First-principles data

Calculations on monoclinic Ba₃CdF₈ [Pm] with PBEsol (remark: doubtful) yield a hole effective mass m_h* harmonically averaged over directions of 4.577 m0.

Calculations on trigonal AlGa₂In₃N₆ [P31m] (uniaxial [0001] strain of -3%) with PBE yield a hole effective mass m_h* harmonically averaged over directions of 0.333 m0.